amorphous In-Zn oxide (In:Zn = 1:1), O atom (bonded to 4 In; 2.72 Å from the defect) at an O vacancy (charge +2; the missing O was bonded to 4 In; nearest metals In at 2.1 Å, In at 2.3 Å, In at 2.3 Å, In at 2.6 Å and Zn at 3.0 Å) by DFT-r2SCAN (remark: such values missed their lab check; a learned potential made the glass) -> quadrupole coupling C_Q of ¹⁷O 2.12 MHz, field-gradient asymmetry η 0.57
(100)-oriented orthorhombic HfO2 on amorphous SiO2, model's 45 Hf atoms bonded to seven O in the orthorhombic HfO2 in a stack by PBEsol on HSE06 geometries (remark: atoms' shifts narrowly missed their lab check; one small model of the interface; the frozen core made Hf's shifts 21% too large in test molecules) -> mean initial-state Hf 4f binding-energy shift (relative to the mean line inside the orthorhombic HfO2) -0.05 eV, lowest initial-state Hf 4f binding-energy shift (relative to the mean line inside the orthorhombic HfO2) -0.68 eV, highest initial-state Hf 4f binding-energy shift (relative to the mean line inside the orthorhombic HfO2) 0.22 eV
AlN(0001), with NH2 on three in four of the top Al atoms and NH3 on the rest, reaction N-H* + Hf(NMe2)4 → N-Hf(NMe2)3* + HNMe2 (Hf(NMe2)4 = tetrakis(dimethylamido)hafnium), 1.00 nm² cell, gas at 10 Pa by transition-state theory on HSE06-D3(BJ)//r2SCAN+rVV10 (remark: r2SCAN+rVV10 missed its lab check on sticking probabilities; crowded by its periodic images; includes a surface proton's move; the polar slab has an unscreened field) -> log10 of the net rate per site in s⁻¹, ignoring competing reactions (150 °C) -4.7, log10 of the net rate per site in s⁻¹, ignoring competing reactions (250 °C) -4.6, log10 of the net rate per site in s⁻¹, ignoring competing reactions (350 °C) -4.6, log10 of the net rate per site in s⁻¹, ignoring competing reactions (450 °C) -4.5
Br adatom defect in free-standing monolayer WS2 (2H phase) by DFT-HSE06 (remark: such values missed their lab check) -> transition level above valence band (0/-1) 1.48 eV, transition level below conduction band (0/-1) 0.88 eV, transition level relative to the vacuum level (0/-1) -4.63 eV
m-HfO2, Br(O) defect, on the O site with 3 Hf neighbours at a mean 2.08 Å, net spin 1 μB at charge +4 and 0 μB at charge +3 by DFT-HSE06 (remark: it has rearranged away from the named sites; one charge is never the lowest (negative U); from an extrapolated curve; such values missed their lab check) -> relaxation energy (charge +4, from the geometry of charge +3) 0.97 eV, Huang Rhys factor (charge +4, from the geometry of charge +3) 33
gas-phase unimolecular decomposition of the AlF(OH) cation to the AlF cation and neutral OH by ωB97M-V//ωB97X-D3(BJ) (remark: not checked against measurements) -> dissociation energy at 0 K 5.01 eV
aqueous half-reaction [Cu(C2H2O2S)(H2O)3] + e⁻ ⇌ [Cu(C2H2O2S)(H2O)2]⁻ + H2O, ligand, in any protonation state: thioglycolate by ωB97M-V/SMD//B3LYP-D4 with 12 explicit outer waters (remark: the method's mean absolute error on like measurements is 0.19 V) -> standard reduction potential vs SHE 0.07 V
the reaction CHCHCHC* → CHCHC* + CH* on Ru(10-11) by RPBE//rev-vdW-DF2 -> activation barrier from the adsorbed reactant 0.77 eV
silanol-terminated SiO2 (α-cristobalite, (101) face) with 4.9 single ≡Si–OH sites per nm², surface O atom (bonded to H and Si, and to Sc of the adsorbate; 0.2 Å above the adsorbate-free surface's top heavy atom) beside intact adsorbed ScCp3, coverage 0.61 per nm² by r2SCAN+rVV10 (remark: partly dissociated, with a bond stretched by over 18%) -> bond length O-H 0.97 Å, bond length O-Si 1.65 Å, bond length O-Sc (to the adsorbate) 2.34 Å
IrNaO3 (Cmcm, orthorhombic), r2SCAN structure, axes a < c < b by DFT-HSE06 -> product ρλ of resistivity and mean free path (constant mean free path, along a) 8.26 ×10⁻¹⁶ Ω m², product ρλ of resistivity and mean free path (constant mean free path, along b) 1860 ×10⁻¹⁶ Ω m², product ρλ of resistivity and mean free path (constant mean free path, along c) 17.2 ×10⁻¹⁶ Ω m², product ρλ of resistivity and mean free path (constant mean free path, from the conductivity's mean over directions) 16.7 ×10⁻¹⁶ Ω m²
NiCl2 bulk phase (R-3m), etch reaction NiCl2(s) + PF3(g) → NiCl2(PF3)(g) by r2SCAN+rVV10 (remark: another spin state is close in energy) -> overall reaction energy per atom removed 1.80 eV
reaction SiH3N(CH3)2* → SiH2N(CH3)2* + H* on Co/Si-terminated CoSi(100) precovered with 1.3 iPr-amd per nm², 1.56 nm² cell, iPr-amd: N,N'-diisopropylacetamidinate by r2SCAN+rVV10//rev-vdW-DF2 (remark: the same calculation in rev-vdW-DF2 missed its lab check on clean surfaces' barriers; the slab's lower magnetic state isn't used; the clean surface's cell may differ in width) -> energy of the transition state less that on the clean surface, both relative to the gas 0.89 eV
HCHO adsorbed on the Ir(211) surface by r2SCAN+rVV10//rev-vdW-DF2 (remark: the same calculation in rev-vdW-DF2 missed its lab check) -> adsorption energy (negative if bound) -2.05 eV, formation energy (against CH4(g), H2O(g) and H2(g)) 0.56 eV
cubic diamond (C), N(i) defect, charge +1, no free-carrier scattering, 1e20 defects/cm³ by r2SCAN + T-matrix and Boltzmann transport (remark: this method missed its lab check on dopants that give free carriers) -> lattice thermal conductivity at 200 K 780 W/(m K), lattice thermal conductivity at 400 K 422 W/(m K), lattice thermal conductivity at 600 K 377 W/(m K)
gas-phase reaction Rh(MeCp)(chd) → Rh(cyclo[CH2CHCHCHCHCH]) + cyclo[C(CH3)CHCH2CHCH], chd: 1,3-cyclohexadiene by r2SCAN-D4//PBE0-D3(BJ) (remark: not checked against measurements; a ground state's spin is unsure) -> reaction enthalpy at 298 K 357.0 kJ/mol
the Σ3 (111)[1-10] symmetric tilt grain boundary in CsCl-type NiAl, pulled along its normal at 0 K with the lateral lattice held, 32-site bicrystal 4.0 Å across at its narrowest with boundaries 14 Å apart, 450 eV cutoff, strain counted from the clean bicrystal's length, tension positive by DFT-r2SCAN -> normal stress (at 0% strain) 0.0 GPa, normal stress (at 3% strain) 8.3 GPa, normal stress (at 6% strain) 14.6 GPa, normal stress (at 9% strain) 19.0 GPa, normal stress (at 12% strain) 22.0 GPa, normal stress (at 15% strain) 24.2 GPa
Al_Hf + V_O complex at the (100)-plane 180° domain wall in Pca2₁ orthorhombic Hf0.5Zr0.5O2, with the tetragonal pattern kept and the polar layers in register, cations ordered in planes that alternate along c, charge +1, defect at (0, 0, 0) and (0.25, -0.25, 0.25) of the non-polar parent's cell, 3-fold O site, one defect per 51 Å² of wall by r2SCAN+rVV10 (remark: the defect changes its form as the wall passes) -> shortest bond of Al (in its preferred domain) 1.81 Å, Bader charge of Al (in its preferred domain) 2.59 e
Al(CH3CH(CH2)CH3)(Cp)* decomposition to Al(Cp)* and CH3CH(CH2)CH3* on IrAl(110) (Al/Ir-terminated) by harmonic transition-state theory on RPBE//rev-vdW-DF2 (remark: no saddle, as the path falls straight to the products) -> log10 of the forward rate constant in s⁻¹ (200 °C) 2.1, log10 of the forward rate constant in s⁻¹ (300 °C) 4.2, log10 of the forward rate constant in s⁻¹ (400 °C) 5.6, log10 of the backward rate constant in s⁻¹ (300 °C, per site at unit coverages) 1.8
H-covered Ge(111), reaction AsH3(g) + H* → AsH2* + H2(g) (exchange with a surface group; the two bonds swap partners) at a surface Ge atom, 1.25 nm² cell by HSE06-D3(BJ)//r2SCAN+rVV10 (remark: not checked against measurements) -> adsorption energy before reaction (negative if bound) -0.24 eV, reaction energy (from the separated reactants to the separated products) -0.65 eV, reaction energy (from the separated reactants to the adsorbed products, before desorption) -0.70 eV, desorption energy of the gaseous product 0.05 eV
diamond cubic Si, (Bi(Si)–V(Si)) defect complex, net spin 1 μB at charge 0 and 2 μB at charge -1 by DFT-r2SCAN (remark: the spin is unsure; may be a broken-symmetry spin state; such values missed their lab check) -> emission width at 0 K (electron capture at charge 0) 0.07 eV, emission width at 0 K (hole capture at charge -1) 0.08 eV
coherent epitaxial Ru film on Ni(100), 3 monolayers by r2SCAN+rVV10 -> work function 5.15 eV, shortest distance from the first layer to substrate Ni 2.58 Å, Bader charge per atom of the first layer 0.00 e, magnitude of the top layer's Hirshfeld spin moment per atom 0.22 μB, top layer's d-band centre relative to the Fermi level -1.84 eV
monoclinic ZrO2, Rh(Zr) defect by DFT-HSE06 -> emission width at 300 K (electron capture at charge 0) 0.61 eV
the aqueous cleavage of the Si-Si bond of SiH(OH)2-SiH3 (a cluster model of silicon) by F⁻, 3 further explicit waters, etchant at 1 mol/L, an alternative to the lowest path found, associative path by ωB97M-V/C-PCM//B3LYP-D4 (remark: this method missed its lab check) -> Gibbs energy barrier at 25 °C (largest rise from the reactants or any minimum reached first) 31.8 kJ/mol
F transfer from adsorbed Al(CH3CH(CH2)CH3)3F to the Al-terminated Al3Ti(110) surface to leave adsorbed Al(CH3CH(CH2)CH3)3 by r2SCAN+rVV10//rev-vdW-DF2 (remark: this method puts whole depositions too far uphill) -> reaction energy (each species adsorbed separately) 0.54 eV